Calculated properties

Within r²SCAN, cubic CaVO3 (under 12 GPa) (remark: doubtful) is found to have a maximum spin magnetic moment on a single atom of 0.725 Bohr magnetons.
NaNi2SbO4 in P4/nmm, tetragonal was studied in PBE+U, where its maximum spin magnetic moment on a single atom equals 1.780 Bohr magnetons.
GeMnO3 in R-3, rhombohedral was studied in rev-vdW-DF2, where its maximum spin magnetic moment on a single atom equals 2.674 Bohr magnetons. As measured, GeMnO3 (orthopyroxene (enstatite type), Pbca) has an ordered moment of 4.27 μB (for Mn, 4.2 K, first Mn sublattice, neutron diffraction).
Within HSE06, V2SSe3 in P-3m1, trigonal is found to have a maximum spin magnetic moment on a single atom of 1.128 Bohr magnetons.
Within PBE, CuGaF4 in Cmmm, orthorhombic (fixed CuInF4 cell) is found to have a maximum spin magnetic moment on a single atom of 0.066 Bohr magnetons.
Na4FeO3 in Cc (spins ferromagnetic) was studied in r²SCAN, where its maximum spin magnetic moment on a single atom equals 3.489 Bohr magnetons.
NaMn3F7 in Imma, orthorhombic was studied in r²SCAN, where its maximum spin magnetic moment on a single atom equals 4.620 Bohr magnetons.
KFeV2O6 in P4mm, tetragonal was studied in r²SCAN, where its maximum spin magnetic moment on a single atom equals 3.940 Bohr magnetons.
Within PBE+U, CaNiCr3O8 in R-3m, rhombohedral is found to have a maximum spin magnetic moment on a single atom of 2.170 Bohr magnetons.
Within PBE+U, Fe3OF5 in C2/m is found to have a maximum spin magnetic moment on a single atom of 4.310 Bohr magnetons.
PbMnCl6 in Pmma, orthorhombic was studied in LDA, where its maximum spin magnetic moment on a single atom equals 3.633 Bohr magnetons.
Mn5FeAs4 in Cmc21, orthorhombic was studied in PBE, where its maximum spin magnetic moment on a single atom equals 3.120 Bohr magnetons.
CoNi5O6 in P-3m1, trigonal (biaxial ε∥ = -1.2%, (0001) plane) was studied in SCAN, where its maximum spin magnetic moment on a single atom equals 2.571 Bohr magnetons.
Cr2PtO5 in Cmcm, orthorhombic was studied in PBE+U, where its maximum spin magnetic moment on a single atom equals 2.910 Bohr magnetons.
Within r²SCAN, MgCoNbO4 in P4122, tetragonal is found to have a maximum spin magnetic moment on a single atom of 2.560 Bohr magnetons.
Within r²SCAN, layered perovskite K2MnF4 is found to have a maximum spin magnetic moment on a single atom of 4.470 Bohr magnetons. When it is measured, the ordered moment is 4.54 μB (K2NiF4 type, single crystal, for Mn, 4.2 K, neutron scattering).